Calculated properties

The reaction O-[C3H9Si]* + Hf(OiPr)4 → O-Hf(OiPr)3* + [C3H9Si]OiPr (Hf(OiPr)4 = tetraisopropoxohafnium) at a full inhibitor layer of (dimethylamino)trimethylsilane (bound by SiMe3(NMe2) + H* → SiC3H9* + C2H7N; 2.5 per nm²) on amorphous HfO2 with 6.7 OH per 100 Å² of surface (1.19 nm² cell, gas at 10 Pa) was studied in transition-state theory on rev-vdW-DF2//r²SCAN+rVV10 (remark: not checked against measurements; crowded by its periodic images; one patch of a glass that a learned potential made; with estimated vibrations), where its log10 of the site-normalized net reaction rate in s⁻¹ at 150 °C, with competing channels neglected equals -13.7, its log10 of the site-normalized net reaction rate in s⁻¹ at 250 °C, with competing channels neglected equals -12.6 and its log10 of the site-normalized net reaction rate in s⁻¹ at 350 °C, with competing channels neglected equals -11.8.
The reaction MoO2Cl2 → MoO2Cl* + Cl* at a full inhibitor layer of benzoic acid (bound by PhCOOH → C7H5O2* + ½ H2; 2.0 per nm²), less one molecule per cell, on clean (110) surface of molybdenum (1.54 nm² cell, gas at 10 Pa) was studied in transition-state theory on r²SCAN+rVV10 (remark: not checked against measurements; the product can fall back, so it assumes a further step that takes 1 s; with estimated vibrations), where its log10 of the site-normalized net reaction rate in s⁻¹ at 250 °C, with competing channels neglected equals -0.2, its log10 of the site-normalized net reaction rate in s⁻¹ at 400 °C, with competing channels neglected equals -0.2 and its log10 of the site-normalized net reaction rate in s⁻¹ at 550 °C, with competing channels neglected equals -0.1.
The reaction [C2H3O2]* + MoO2Cl2 → Cl* + [C2H3O2]MoO2Cl* at a full inhibitor layer of acetic acid (bound by AcOH + OH* → C2H3O2* + H2O; 4.1 per nm²) on a-MoO3 with 4.1 OH/nm² (Mo native oxide model) (1.46 nm² cell, gas at 10 Pa) was studied in transition-state theory on rev-vdW-DF2//r²SCAN+rVV10 (remark: not checked against measurements; a structure isn't fully relaxed; from a constrained structure, not a true saddle; one patch of a glass that a learned potential made; the product can fall back, so it assumes a further step that takes 1 s; the reference layer relaxed to a lower form; with estimated vibrations), where its log10 of the site-normalized net reaction rate in s⁻¹ at 250 °C, with competing channels neglected equals -7.9, its log10 of the site-normalized net reaction rate in s⁻¹ at 400 °C, with competing channels neglected equals -9.3 and its log10 of the site-normalized net reaction rate in s⁻¹ at 550 °C, with competing channels neglected equals -10.2.
The reaction CoCp2 → Co(C5H5)* + C5H5* (CoCp2 = bis(cyclopentadienyl)cobalt) at a full inhibitor layer of butanethiol (bound by BuSH → C4H9S* + ½ H2; 5.7 per nm²) on clean (0001) surface of ruthenium (1.57 nm² cell, gas at 10 Pa) was studied in transition-state theory on rev-vdW-DF2//r²SCAN+rVV10 (remark: not checked against measurements; from a constrained structure, not a true saddle; the final products' energy is unknown; the inhibitors move aside, over an unknown barrier; with estimated vibrations), where its log10 of the site-normalized net reaction rate in s⁻¹ at 150 °C, with competing channels neglected equals -56.8, its log10 of the site-normalized net reaction rate in s⁻¹ at 250 °C, with competing channels neglected equals -46.2 and its log10 of the site-normalized net reaction rate in s⁻¹ at 350 °C, with competing channels neglected equals -39.0.
The reaction C8H18O3P* + H2O → OctPO3H2 + OH* at a full inhibitor layer of octylphosphonic acid (bound by OctPO3H2 → PC8H18O3* + ½ H2; 5.4 per nm²) on clean (111) surface of copper (1.48 nm² cell, gas at 10 Pa) was studied in transition-state theory on r²SCAN+rVV10 (remark: this method missed its lab check on layers' densities and losses; a higher saddle may lie on the way; an unconfirmed saddle; includes a rearrangement of the surface; other bonds change too; with estimated vibrations), where its log10 of the site-normalized net reaction rate in s⁻¹ at 150 °C, with competing channels neglected equals -10.0, its log10 of the site-normalized net reaction rate in s⁻¹ at 250 °C, with competing channels neglected equals -6.0, its log10 of the site-normalized net reaction rate in s⁻¹ at 350 °C, with competing channels neglected equals -3.5 and its log10 of the site-normalized net reaction rate in s⁻¹ at 450 °C, with competing channels neglected equals -2.5.
Within transition-state theory on optB88-vdW//r²SCAN+rVV10, the reaction N-H* + MoO2Cl2 → N-MoOCl2(OH)* at a full inhibitor layer of butanethiol (bound by BuSH + NH2* → C4H9S* + NH3; 3.4 per nm²), less one molecule per cell, on (2×1)-reconstructed Si(100) with each dimer capped by one NH2 and one H (NH2 groups all on the same side of the row) (1.18 nm² cell, gas at 10 Pa) (remark: not checked against measurements; the product can fall back, so it assumes a further step that takes 1 s; with estimated vibrations) is found to have a log10 of the site-normalized net reaction rate in s⁻¹ at 250 °C, with competing channels neglected of -9.1, a log10 of the site-normalized net reaction rate in s⁻¹ at 400 °C, with competing channels neglected of -10.1 and a log10 of the site-normalized net reaction rate in s⁻¹ at 550 °C, with competing channels neglected of -10.9.
The reaction [C5H7O2]* + Mo(CO)6 → [C5H7O2]Mo(CO)5* + CO at a full inhibitor layer of acetylacetone (enol) (bound by Hacac → C5H7O2* + ½ H2; 3.4 per nm²), less one molecule per cell, on clean TiN(100) surface (1.78 nm² cell, gas at 10 Pa) was studied in transition-state theory on r²SCAN+rVV10 (remark: not checked against measurements; from a constrained structure, not a true saddle; the final products' energy is unknown; with estimated vibrations), where its log10 of the site-normalized net reaction rate in s⁻¹ at 150 °C, with competing channels neglected equals -23.0, its log10 of the site-normalized net reaction rate in s⁻¹ at 250 °C, with competing channels neglected equals -19.0 and its log10 of the site-normalized net reaction rate in s⁻¹ at 350 °C, with competing channels neglected equals -16.3.
Within transition-state theory on rev-vdW-DF2//r²SCAN+rVV10, the reaction [C4H9S]* + HfCp2Me2 → Me* + [C4H9S]Hf(C5H5)2Me (HfCp2Me2 = bis(cyclopentadienyl)dimethylhafnium) at a full inhibitor layer of butanethiol (bound by BuSH → C4H9S* + ½ H2; 6.1 per nm²), less one molecule per cell, on clean (110) surface of tungsten (1.48 nm² cell, gas at 10 Pa) (remark: not checked against measurements; from a constrained structure, not a true saddle; the final products' energy is unknown; the reference layer relaxed to a lower form; with estimated vibrations) is found to have a log10 of the site-normalized net reaction rate in s⁻¹ at 150 °C, with competing channels neglected of -56.3, a log10 of the site-normalized net reaction rate in s⁻¹ at 250 °C, with competing channels neglected of -46.3 and a log10 of the site-normalized net reaction rate in s⁻¹ at 350 °C, with competing channels neglected of -39.5.